compound  space group  case  functional  remark  result
ZrTi$_{2}$NbN$_{4}$  P4mm  Ti-site Hf (site 1 of 2), 1 of 8 replaced  HSE12s  -  density of states N(E) averaged over approximately E$_{F}$ ± 0.4 eV 0.338 states/eV per atom
TaNb$_{4}$Si$_{3}$  C2/c  neutral antisite Nb on the Ta sublattice, cell size N$_{atoms}$ = 32  PBEsol  -  density of states N(E) averaged over approximately E$_{F}$ ± 0.4 eV 0.553 states/eV per atom
Ta$_{2}$NbNi$_{3}$Al$_{6}$  Cm  neutral Al vacancy (site 1 of 6), cell size N$_{atoms}$ = 36  r2SCAN+SOC  -  density of states N(E) averaged over approximately E$_{F}$ ± 0.4 eV 0.629 states/eV per atom
ZnAu$_{11}$Ga$_{9}$Sb$_{9}$  P31m  -  OFR2  -  density of states N(E) averaged over approximately E$_{F}$ ± 0.4 eV 0.369 states/eV per atom
Sr$_{6}$Mg$_{2}$N  Fm-3m  neutral antisite Sr on the Mg sublattice, cell size N$_{atoms}$ = 36  r2SCAN+SOC  -  density of states N(E) averaged over approximately E$_{F}$ ± 0.4 eV 0.890 states/eV per atom
Mn$_{4}$GeS$_{8}$  F-43m  -  r2SCAN+rVV10  -  density of states N(E) averaged over approximately E$_{F}$ ± 0.4 eV 0.441 states/eV per atom; degree of spin polarisation around E$_{F}$ 75.94 %; largest local spin magnetic moment μ$_{spin}$ 3.787 μB
Pt$_{5}$Zn$_{3}$  Cmmm  -  WC  -  density of states N(E) averaged over approximately E$_{F}$ ± 0.4 eV 0.515 states/eV per atom
Ti$_{2}$AgAu$_{3}$  Imma  -  AM05  -  density of states N(E) averaged over approximately E$_{F}$ ± 0.4 eV 0.506 states/eV per atom
Ca$_{2}$HfZrSb$_{4}$  P2/m  neutral antisite Zr on the Hf sublattice, cell size N$_{atoms}$ = 32  HSE06  -  density of states N(E) averaged over approximately E$_{F}$ ± 0.4 eV 0.165 states/eV per atom
YbAgSe$_{2}$  P2$_{1}$2$_{1}$2$_{1}$  -  PBEsol  doubtful: two programs disagree under PBEsol  density of states N(E) averaged over approximately E$_{F}$ ± 0.4 eV 2.967 states/eV per atom
Ag$_{8}$Sn  I4/mmm  -  MS-B86bl  doubtful  density of states N(E) averaged over approximately E$_{F}$ ± 0.4 eV 0.260 states/eV per atom
Fe$_{6}$PtNi$_{5}$  Cmmm  neutral Fe vacancy (next to 4 Fe, 6 Ni and 2 Pt), cell size N$_{atoms}$ = 36  HSE06  doubtful: the cells may be in different spin or electronic states, so their differences needn't come from the stated change  density of states N(E) averaged over approximately E$_{F}$ ± 0.4 eV 0.316 states/eV per atom; degree of spin polarisation around E$_{F}$ -35.07 %; total magnetic moment per cell 65.85 μB; largest local spin magnetic moment μ$_{spin}$ 3.426 μB
La$_{3}$PdCu$_{3}$  Imm2  -  r2SCAN  -  density of states N(E) averaged over approximately E$_{F}$ ± 0.4 eV 0.791 states/eV per atom
La$_{2}$Sc$_{2}$BiSb  I4mm  -  PBEsol  -  density of states N(E) averaged over approximately E$_{F}$ ± 0.4 eV 1.393 states/eV per atom; modulus of rigidity (Hill average) 30.38 GPa; Hill Young's modulus E$_{H}$ 78.87 GPa; C$_{11}$ 96.04 GPa; C$_{12}$ 52.22 GPa; C$_{13}$ 42.58 GPa
RuCo$_{7}$Si$_{8}$  R3  -  OFR2  -  density of states N(E) averaged over approximately E$_{F}$ ± 0.4 eV 0.542 states/eV per atom
MgIrNiGa  F-43m  Pd substituting for Ni, 1 in 8  OFR2  -  density of states N(E) averaged over approximately E$_{F}$ ± 0.4 eV 0.398 states/eV per atom